Calculated properties

Calculations on a short-circuited Ru(0001)/Hf0.5Zr0.5O2(111)/Ru(0001) capacitor with a polar Pca2_1 film (6 cation planes thick, ordered alloy, hcp Ru strained to fit the film, abrupt single-domain model, polarization counted from cubic fluorite, with Ta in place of all the outermost cations and 1/2 O added for each outermost cation at its top interface, polarized away from the top interface, at the interface that the polarization points away from) with r²SCAN+rVV10 (remark: not checked against measurements) yield an interfacial O–Ru contact density (O in the film, Ru in the electrode) of 13.3 per nm², a d_min(O_film–Ru_electrode) of 2.01 angstrom, an interatomic distance averaged over O(film)···Ru(electrode) contacts of 2.21 angstrom, an interfacial Ta–Ru contact density (Ta in the film, Ru in the electrode) of 11.0 per nm², a d_min(Ta_film–Ru_electrode) of 3.03 angstrom and an interatomic distance averaged over Ta(film)···Ru(electrode) contacts of 3.50 angstrom.
With r²SCAN+rVV10, we obtain for a short-circuited thin-film capacitor of (001)-oriented P4mm BaTiO3 contacted by the RuO2 planes of two SrRuO3(001) electrodes (17 cation planes thick, ending in BaO, cubic perovskite SrRuO3 strained to fit the film, abrupt single-domain model, with Sr in place of all the outermost cations at its top interface, polarized away from the top interface, at the interface that the polarization points away from) (remark: not checked against measurements) an interfacial O–Ru contact density (O in the film, Ru in the electrode) of 6.4 per nm², a d_min(O_film–Ru_electrode) of 1.93 angstrom, an interatomic distance averaged over O(film)···Ru(electrode) contacts of 1.93 angstrom, an interfacial Sr–O contact density (Sr in the film, O in the electrode) of 25.4 per nm², a d_min(Sr_film–O_electrode) of 2.83 angstrom and an interatomic distance averaged over Sr(film)···O(electrode) contacts of 2.83 angstrom.
Calculations on a shorted capacitor of tetragonal (P4mm) PbTiO3 (001) between RuO2-ended SrRuO3(001) electrodes (21 cation planes thick, ending in PbO, cubic perovskite SrRuO3 strained to fit the film, abrupt single-domain model, at the interface that the polarization points toward) with r²SCAN+rVV10 (remark: not checked against measurements) yield an interfacial O–Ru contact density (O in the film, Ru in the electrode) of 6.6 per nm², a d_min(O_film–Ru_electrode) of 2.11 angstrom, an interatomic distance averaged over O(film)···Ru(electrode) contacts of 2.11 angstrom, an interfacial Pb–O contact density (Pb in the film, O in the electrode) of 26.6 per nm², a d_min(Pb_film–O_electrode) of 2.54 angstrom and an interatomic distance averaged over Pb(film)···O(electrode) contacts of 2.54 angstrom.